crystal	functional	remark	dissociation energy D_0 [eV]
gas-phase dissociation SiEtF2⁻ → SiF2⁻ + C2H5	ωB97M-V//ωB97X-D3(BJ)	not checked against measurements	2.98
gas-phase dissociation Hf(OMe)4(PH3)⁻ → Hf(OMe)3(PH3) + OCH3⁻	ωB97M-V//ωB97X-D3(BJ)	not checked against measurements; the ion is at best metastable	3.05
the gas-phase dissociation ZnMe(vinyl)⁺ → Zn(vinyl) + CH3⁺	ωB97M-V//ωB97X-D3(BJ)	not checked against measurements	4.01
gas-phase dissociation SnMe3(SiMe3)⁻ → SnMe2(SiMe3) + CH3⁻	ωB97M-V//ωB97X-D3(BJ)	not checked against measurements; the ion is at best metastable	2.22